{"formula": "Ta2Ti2CN", "sg": "P-3m1", "xc": "HSE06", "volume [Å³ per atom]": 13}
{"formula": "AsInO₃", "sg": "Pna2₁, orthorhombic", "xc": "MACE-MPA-0 (machine-learned potential)", "energy of formation [eV per atom]": -1.5}
{"formula": "Cs₂RbKCl₃F", "sg": "Pm, monoclinic", "xc": "PBEsol+D3(BJ)", "remark": "doubtful", "hole mass (harmonic mean over directions) [m_e]": 3.402}
{"formula": "intermetallic Mo₃Al₂Cu₃", "sg": "P4̄m2, tetragonal", "xc": "rev-vdW-DF2", "computed band gap [eV]": 0.0}
{"formula": "Sc3BiSe4Te2", "sg": "Cm", "xc": "r2SCAN", "remark": "doubtful", "hole mass (harmonic mean over directions) [m_e]": 0.617}
{"formula": "CuH₄WNS₄", "sg": "I4̄, tetragonal", "xc": "SCAN+rVV10", "energy of formation [eV per atom]": -0.5}
{"formula": "PtPd2Cu", "sg": "Cmmm", "xc": "PBEsol", "density of states within about 0.2 eV of the Fermi level [states/eV per atom]": 0.995, "mean Fermi velocity [10⁵ m/s]": 3.803, "shear modulus (Hill average) [GPa]": 80.08, "Young's modulus (Hill average) [GPa]": 214.1, "Drude plasma energy (mean over directions) [eV]": 6.808, "resistivity times mean free path, ρλ (mean over directions) [10⁻¹⁶ Ω m²]": 5.985}
{"formula": "15R-ZnS", "sg": "R3m, rhombohedral", "case": "under biaxial strain of +1.5% in the (0001) plane", "xc": "PET-MAD-S 1.6 (machine-learned potential)", "energy relative to the unstrained cell [meV/atom]": 4.198, "mean in-plane stress, positive in tension [GPa]": 2.218}
{"formula": "CTe₂", "sg": "Ibam, orthorhombic", "xc": "rVV10", "remark": "without LO-TO splitting", "top optical phonon [cm⁻¹]": 998}
{"formula": "intermetallic RuAl₅", "sg": "Pmmm, orthorhombic", "xc": "HSE06", "remark": "doubtful: it includes the strain energy of another functional's geometry", "energy of formation [eV per atom]": -0.3}
{"formula": "indium iron bromide InFeBr₆", "sg": "P1̄, triclinic", "xc": "PBEsol+U", "largest spin moment on one atom [μB]": 3.977}
{"formula": "titanium rhodium arsenide TiRhAs", "sg": "F4̄3m, cubic", "xc": "r2SCAN", "computed band gap [eV]": 1.0}